Simulation summary

* La3CSb (Pm-3m): r2SCAN+rVV10 formation energy -0.72 eV/atom